First-principles data

At the r2SCAN level, the BiPdLa (201) surface (P4/nmm, tetragonal) (remark: perhaps lowered by a distortion) shows a surface energy of 0.50 J/m2.

At the r2SCAN level, the (0001) surface of CaCu5 (P6/mmm) shows a surface energy of 1.43 J/m2.

At the PBE level, the hcp rhenium (11-20) surface (P63/mmc, hexagonal) shows a surface energy of 3.14 J/m2.

At the PBE level, the PbPd2Li (111) surface (Fm-3m, cubic) shows a surface energy of 0.73 J/m2.

At the PBE level, the gamma-iron disilicide (111) surface shows a surface energy of 1.33 J/m2.

According to r²SCAN+rVV10, the TaNa3Br2F6 (001) surface (P-1, triclinic) has a surface energy of 0.16 J/m2.

According to r²SCAN+rVV10, the BaNa2Te2 (01-12) surface (P-3m1, trigonal) has a surface energy of 0.38 J/m2.

According to r2SCAN, the PtIrSi (010) surface (Pnma, orthorhombic) has a surface energy of 2.20 J/m2.

At the PBE level, the (001) surface of BaCaSn2 (Pmmn) shows a surface energy of 0.24 J/m2.

According to r²SCAN+rVV10, the HgPd2Ac2 (010) surface (Cmmm, orthorhombic) has a surface energy of 0.94 J/m2.

According to r2SCAN, the GaPt3Pd2 (11-20) surface (P63/mcm, hexagonal) has a surface energy of 1.57 J/m2.

According to r²SCAN+rVV10, the B3 beryllium telluride (110) surface has a surface energy of 0.59 J/m2.